Computed values

Calculations on NiGaTe2 in Pc with r2SCAN+rVV10 yield a total magnetic moment per atom of 0.00 μB per atom. Calculations on the (001) face of ZnGa2Se4 in P21/m with r2SCAN+rVV10 yield a valence band maximum below the vacuum level of 6.35 eV. With r2SCAN+rVV10, we obtain for Pt2Ga2Te5 in P3m1 a volumetric mass density of 8.24 g/cm³, an energy above the lowest-energy combination of other phases of 20 meV atom⁻¹, a cohesive energy (E_coh) of 3.86 eV per atom and a DOS(EF) of 0.25 per eV per atom. With DFT (r2SCAN), we obtain for Be8SiC5 in P-4m2 a formation energy from the elements of -0.25 eV per atom. With DFT (r2SCAN), we obtain for SrFeCuAs2 in P3m1 a largest local moment of 3.20 μB, a magnetization of 0.00 T, a magnitude of the spin polarization at the Fermi level of 0.00 % and a lowest energy among non-FM spin configurations, referenced to FM of -268 meV per magnetic atom. With DFT (r2SCAN), we obtain for AgPdNbO4 in Ama2 (no spin) a volumetric mass density of 7.00 g/cm³, a cohesive energy (E_coh) of 5.16 eV per atom and a DOS(EF) of 0.064 per eV per atom. Calculations on Ga3VO6 in Cm with r2SCAN+U yield a calculated electronic band gap of 1.78 eV. With r2SCAN+rVV10, we obtain for ZnZrTe3 in P21/m a volumetric mass density of 5.92 g/cm³, an energy above the lowest-energy combination of other phases of 71 meV atom⁻¹ and a cohesive energy (E_coh) of 3.81 eV per atom. With DFT (r2SCAN), we obtain for Sc4N in C2/m (remark: the magnetic order is undecided) a total magnetic moment per atom of 0.31 μB per atom. With r2SCAN+rVV10, we obtain for Ag3Ga2P3 in P1 an average volume per atom of 19.0 Å^3/atom. With r2SCANh, we obtain for Cs8In6Si7O26 in P1 a calculated electronic band gap of 2.97 eV. Calculations on NaAgSiF6 in Pnma with DFT (r2SCAN) yield a volumetric mass density of 3.63 g/cm³, an energy above the lowest-energy combination of other phases of 46 meV atom⁻¹ and a cohesive energy (E_coh) of 4.40 eV per atom. With hybrid DFT (HSE06), we obtain for NiW2O6 in P21/c a calculated smallest direct band-gap energy Eg,dir of 1.98 eV and a volumetric mass density of 8.90 g/cm³. Calculations on La2Co3O7 in P21 with DFT (r2SCAN) (remark: the magnetic order is undecided) yield a largest local moment of 2.58 μB and a magnetization of 0.00 T. Calculations on Zr2SnS6 in P63/mmc with r2SCAN+rVV10 yield a formation energy from the elements of -1.25 eV per atom. Calculations on C15 YFe2 in Fd-3m with r2SCAN with spin-orbit coupling in second variation yield a r2SCAN m_orb at the site with the largest local moment of 0.038 μB.